Compound & System & Theory & Remark & Quadrupole coupling C_Q of ⁷¹Ga [MHz] \\
\hline
amorphous InGaZnO$_4$ cooled from the melt at 3 K/ps & Ga atom (bonded to 4 O at 1.80 to 1.88 Å), defect-free, quenched sample 2 & HSE06 on r2SCAN geometries & such values missed their lab check; a learned potential made the glass & -15.3 \\